{"formula": "amorphous InGaZnO4 (cooled at 270 K/ps)", "case": "O atom (bonded to 1 In, 1 Ga and 2 Zn at 1.83 to 2.24 Å), defect-free, quenched sample 3", "xc": "DFT (r2SCAN)", "remark": "such values missed their lab check; a learned potential made the glass", "quadrupole coupling C_Q of ¹⁷O [MHz]": 2.76, "field-gradient asymmetry η": 0.49}